CHGNet 0.3.0+D3(BJ) (machine-learned potential) gives trigonal RbFeO6I(11-20) surface (P312, No. 149) (t_film = 7.5 Å) a surface energy of 0.70 J/m².
LDA predicts that a neutral Si vacancy in Tl2HgSiTe4 (I-42m) (32-atom cell) has a calculated widest gap near the Fermi level of 0.431 eV and a calculated gap between filled and empty levels of 0.431 eV.
GAM predicts that a neutral indium-on-zinc antisite defect (In(Zn)) in trigonal AgZnIn (P3m1, No. 156) (27-atom simulation cell, with respect to the elemental phases) (remark: doubtful: it includes the strain energy of another functional's geometry) has a defect formation energy of 0.32 eV.
HSE06 predicts that monoclinic Au2Ga5(001) surface (C2/c, No. 15) (t_film = 9.8 Å) (remark: doubtful: it includes the strain energy of another functional's geometry) has a surface energy of 0.53 J/m².